DFT (r2SCAN) gives B3AsSe2 (space group P-3m1, no. 164) (carriers: holes, per-atom: 0.1) a r2SCAN superconducting transition temperature at a doping of 0.1 holes per atom of 3.6 K, a superconducting critical temperature Tc at a hole doping of 0.1 per atom (anisotropic theory, r2SCAN) of 5.8 K, an electron-phonon coupling strength calculated with r2SCAN at a hole concentration of 0.1 per atom of 0.48 and a logarithmic average phonon frequency ω_log at 0.1 holes per atom in r2SCAN of 38.6 meV.
DFT (r2SCAN) gives Mg3Be2P2S2 (space group P-3m1) (carriers: holes, per-atom: 0.1) a r2SCAN superconducting transition temperature at a doping of 0.1 holes per atom of 9.5 K, a superconducting critical temperature Tc at a hole doping of 0.1 per atom (anisotropic theory, r2SCAN) of 10.4 K, an electron-phonon coupling strength calculated with r2SCAN at a hole concentration of 0.1 per atom of 0.72 and a logarithmic average phonon frequency ω_log at 0.1 holes per atom in r2SCAN of 24.0 meV.
DFT (r2SCAN) predicts that LiSm3SiTe3S4 (space group P6_3, no. 173) (carriers: holes, per-atom: 0.1) has a r2SCAN superconducting transition temperature at a doping of 0.1 holes per atom of 1.9 K, a superconducting critical temperature Tc at a hole doping of 0.1 per atom (anisotropic theory, r2SCAN) of 1.8 K, an electron-phonon coupling strength calculated with r2SCAN at a hole concentration of 0.1 per atom of 0.55 and a logarithmic average phonon frequency ω_log at 0.1 holes per atom in r2SCAN of 10.4 meV.
DFT (r2SCAN) predicts that SnSe (space group R3m) (carriers: holes, per-atom: 0.1) has a r2SCAN superconducting transition temperature at a doping of 0.1 holes per atom of 4.3 K, a superconducting critical temperature Tc at a hole doping of 0.1 per atom (anisotropic theory, r2SCAN) of 4.5 K, an electron-phonon coupling strength calculated with r2SCAN at a hole concentration of 0.1 per atom of 0.81 and a logarithmic average phonon frequency ω_log at 0.1 holes per atom in r2SCAN of 7.8 meV.